Relaxed structures from a DFT study of gaseous Hf(NMe2)3(NSi2H6); name: tris(dimethylamido)(disilylamido)hafnium

They can include metastable forms and fragments. An ion may have rearranged or come apart. Learned potentials proposed many of the starting structures.

The neutral form of Hf(NMe2)3(NSi2H6) (6 C, 24 H, 1 Hf, 4 N and 2 Si atoms, singlet), relaxed in ωB97X-D3(BJ):
37
pbc="F F F"
Hf 0.13 -0.11 0.017
C 1.947 -2.671 -0.091
N 0.867 -1.942 0.542
C 0.258 -2.679 1.633
H 1.6 -3.626 -0.534
H 2.402 -2.073 -0.896
H 2.75 -2.917 0.631
H -0.552 -2.092 2.099
H 0.99 -2.913 2.43
H -0.184 -3.637 1.294
C 1.421 1.803 -2.168
N 0.893 0.519 -1.757
C 0.903 -0.47 -2.821
H 2.466 1.72 -2.525
H 1.413 2.509 -1.323
H 0.823 2.247 -2.988
H 0.452 -1.419 -2.476
H 1.931 -0.701 -3.163
H 0.318 -0.139 -3.7
C 1.119 1.087 2.787
N 0.51 1.239 1.484
C -0.087 2.546 1.274
H 1.542 0.075 2.893
H 0.383 1.236 3.602
H 1.94 1.813 2.945
H -0.864 2.773 2.029
H -0.577 2.597 0.283
H 0.665 3.358 1.306
Si -2.939 -0.098 1.136
N -1.945 -0.064 -0.254
Si -2.564 0.466 -1.762
H -2.086 -0.403 2.322
H -3.615 1.206 1.394
H -4 -1.141 1.064
H -2.111 -0.405 -2.879
H -2.147 1.861 -2.089
H -4.056 0.444 -1.741

The cation of Hf(NMe2)3(NSi2H6) (6 C, 24 H, 1 Hf, 4 N and 2 Si atoms, charge +1, doublet), relaxed in ωB97X-D3(BJ):
37
pbc="F F F"
Hf -0.317 0.242 0.163
C 0.32 -0.361 3.225
N 0.597 0.284 1.95
C 1.738 1.195 2.02
H 0.128 0.388 4.013
H 1.171 -0.984 3.554
H -0.57 -1.003 3.153
H 1.926 1.666 1.038
H 2.661 0.663 2.312
H 1.568 2.008 2.748
C -3.225 -0.789 -0.65
N -1.932 -0.929 -0.005
C -1.765 -2.179 0.725
H -4.046 -0.831 0.087
H -3.392 -1.593 -1.39
H -3.289 0.175 -1.177
H -2.499 -2.285 1.543
H -0.756 -2.231 1.183
H -1.857 -3.055 0.059
C 0.797 -1.291 -2.421
N 1.08 -1.066 -1.026
C 2.272 -1.698 -0.525
H 0.47 -2.34 -2.553
H -0.005 -0.626 -2.77
H 1.704 -1.146 -3.033
H 3.148 -1.135 -0.903
H 2.288 -1.679 0.572
H 2.362 -2.732 -0.902
Si -1.375 2.83 -0.449
N -0.091 1.899 -1.068
Si 1.256 2.342 -2.045
H -1.856 1.824 0.614
H -2.531 3.048 -1.346
H -0.993 4.066 0.267
H 2.391 1.451 -1.661
H 0.976 2.118 -3.486
H 1.647 3.754 -1.817

The anion of Hf(NMe2)3(NSi2H6) (6 C, 24 H, 1 Hf, 4 N and 2 Si atoms, charge -1, doublet), relaxed in ωB97X-D3(BJ):
37
pbc="F F F"
Hf -0.026 0.112 -0.183
C -0.41 -3.011 0.418
N -0.135 -1.961 -0.524
C 0.218 -2.472 -1.826
H 0.475 -3.667 0.595
H -0.705 -2.585 1.392
H -1.239 -3.675 0.088
H 0.457 -1.641 -2.512
H -0.607 -3.056 -2.292
H 1.111 -3.137 -1.792
C 2.304 1.229 -2.264
N 1.825 0.518 -1.117
C 2.892 -0.092 -0.362
H 3.007 2.055 -1.999
H 1.458 1.678 -2.809
H 2.854 0.573 -2.981
H 2.485 -0.634 0.516
H 3.623 0.649 0.037
H 3.472 -0.839 -0.952
C 0.883 2.536 1.521
N 0.254 1.239 1.573
C -0.033 0.826 2.92
H 1.127 2.801 0.478
H 1.833 2.569 2.101
H 0.228 3.342 1.923
H 0.89 0.713 3.536
H -0.551 -0.148 2.921
H -0.691 1.545 3.456
Si -3.068 -0.824 -0.959
N -2.175 0.367 -0.162
Si -2.72 1.789 0.568
H -2.533 -1.181 -2.31
H -3.211 -2.112 -0.213
H -4.482 -0.37 -1.204
H -1.906 2.993 0.215
H -2.78 1.75 2.062
H -4.124 2.121 0.141

The neutral form of Hf(NMe2)2(NSi2H6) (4 C, 18 H, 1 Hf, 3 N and 2 Si atoms, doublet), relaxed in ωB97X-D3(BJ):
28
pbc="F F F"
Hf 0.163 0.292 0.359
C 0.896 -2.758 0.997
N 0.119 -1.554 1.194
C -0.971 -1.733 2.139
H 0.266 -3.592 0.629
H 1.689 -2.591 0.252
H 1.376 -3.095 1.936
H -1.537 -0.79 2.269
H -0.605 -2.022 3.142
H -1.693 -2.502 1.801
C 2.951 0.002 -0.589
N 1.684 0.619 -0.939
C 1.73 1.365 -2.177
H 3.274 -0.745 -1.341
H 2.873 -0.519 0.384
H 3.759 0.751 -0.485
H 0.743 1.802 -2.402
H 2.011 0.722 -3.034
H 2.461 2.196 -2.129
Si -3.179 0.274 -0.207
N -1.704 1.127 -0.023
Si -1.462 2.808 -0.206
H -3.895 0.69 -1.446
H -2.9 -1.185 -0.288
H -4.1 0.502 0.943
H -2.134 3.652 0.816
H 0.024 2.967 -0.041
H -1.838 3.316 -1.554

The cation of Hf(NMe2)2(NSi2H6) (4 C, 18 H, 1 Hf, 3 N and 2 Si atoms, charge +1, singlet), relaxed in ωB97X-D3(BJ):
28
pbc="F F F"
Hf -0.12 0.09 -0.016
C 0.998 -2.208 1.805
N -0.052 -1.264 1.439
C -1.227 -1.357 2.307
H 0.634 -3.247 1.736
H 1.864 -2.108 1.134
H 1.345 -2.031 2.837
H -1.998 -0.626 2
H -0.966 -1.143 3.357
H -1.681 -2.361 2.258
C 2.683 -0.393 -1.354
N 1.405 0.304 -1.277
C 1.249 1.323 -2.316
H 2.794 -0.905 -2.324
H 2.764 -1.15 -0.559
H 3.523 0.313 -1.238
H 0.271 1.829 -2.224
H 1.3 0.876 -3.324
H 2.033 2.096 -2.238
Si -2.662 0.279 -1.253
N -1.841 1.317 -0.227
Si -1.3 2.539 0.78
H -2.818 0.701 -2.658
H -1.537 -0.829 -1.298
H -3.841 -0.418 -0.707
H -1.971 2.689 2.084
H 0.085 1.863 1.126
H -0.933 3.821 0.149

The anion of Hf(NMe2)2(NSi2H6) (4 C, 18 H, 1 Hf, 3 N and 2 Si atoms, charge -1, singlet), relaxed in ωB97X-D3(BJ):
28
pbc="F F F"
Hf -0.073 0.027 -0.016
C 1.166 -2.152 1.778
N 0.221 -1.065 1.726
C -0.487 -0.88 2.966
H 0.687 -3.121 2.039
H 1.649 -2.293 0.794
H 1.973 -1.976 2.526
H -1.187 -0.031 2.887
H 0.196 -0.658 3.816
H -1.08 -1.778 3.253
C 2.944 0.053 -0.705
N 1.605 0.141 -1.233
C 1.58 0.356 -2.657
H 3.507 -0.814 -1.122
H 2.921 -0.062 0.393
H 3.546 0.963 -0.919
H 0.539 0.405 -3.02
H 2.079 -0.464 -3.218
H 2.083 1.305 -2.95
Si -2.85 0.157 -1.662
N -1.873 0.94 -0.497
Si -2.226 2.403 0.313
H -2.169 -0.144 -2.959
H -3.524 -1.106 -1.236
H -3.976 1.088 -2.023
H -2.17 2.33 1.806
H -1.427 3.602 -0.081
H -3.651 2.774 -0.001
